Within DFT (r2SCAN), the N_{O}–Ga_{Zr} complex in baddeleyite (ZrO₂) (charge state +2, at the O site coordinated by 3 Zr at 2.05–2.16 Å) is found to have an average Bader charge of 2 O atoms 3.4 Å from the defect center (lower-valued of 2 types at that distance) of -1.36 e, a Bader charge of one O atom 3.4 Å from the defect center (higher value of the 2 types at that distance) of -1.31 e, a Bader charge on a single Zr atom at 3.4 Å from the defect centre of 2.64 e, a q_Bader(Zr) averaged over 2 atoms 3.7 Å from the defect center of 2.69 e, a Bader charge on a single O atom at 4.2 Å from the defect centre of -1.31 e and a Bader charge on a single O atom at 5.4 Å from the defect centre of -1.34 e.
A surface O atom (bonded to 2 Ti, and to Ti of the adsorbate; 1.1 Å below the adsorbate-free surface's top heavy atom) beside the adsorbed product of the step O-TiCl3* + H2O → O-TiCl2(OH)* + HCl (earlier: TiCl4 binds at O-H and loses Cl as HCl) on OH-terminated anatase TiO₂(001) (4.7 terminal OH nm⁻²) (coverage = 0.78/nm2) was studied in r²SCAN on r²SCAN+rVV10 geometries (remark: the real surface's full reconstruction is left out; the product may have lower forms), where its net Bader charge of the oxygen atom in the ground state equals -1.14 e and its QTAIM charge of O in the presence of the core hole, including the hole's charge equals -0.74 e.
Within r²SCAN on r²SCAN+rVV10 geometries, a surface O atom (bonded to H and Al, and to Zr of the adsorbate; donating an H bond to O; level with the adsorbate-free surface's top heavy atom; one of 3 alike) beside intact adsorbed ZrCl4 on AlN(0001) with H₂O adsorbed on a quarter of the first-layer Al atoms and OH on all the others (coverage = 1.00/nm2) (remark: the slab has an unscreened polarization field; the surface is metastable, as it has a lower form; partly dissociated, with a bond stretched by over 18%; a bond of the surface opens) is found to have a net Bader charge of the oxygen atom in the ground state of -1.46 e, a QTAIM charge of O in the presence of the core hole, including the hole's charge of -0.89 e and a CLS_max − CLS_min for O 1s over like atoms (initial state) of 0.26 eV.
Within r²SCAN on r²SCAN+rVV10 geometries, an O atom (in a molecule with no bond to the surface; bonded to C; accepting 2 H bonds from O) of intact adsorbed 2,2,6,6-tetramethyl-3,5-heptanedione (enol) on α-cristobalite SiO2(101) with 2.4 OSiMe3 and 2.4 OH per nm² (coverage 0.61 per nm²) (remark: one of several forms of this termination) is found to have a net Bader charge of the oxygen atom in the ground state of -1.20 e, a QTAIM charge of O in the presence of the core hole, including the hole's charge of -0.72 e and a ΔN_Bader of the adsorbate (core-hole state minus ground state, overestimates charge transfer) of 0.08.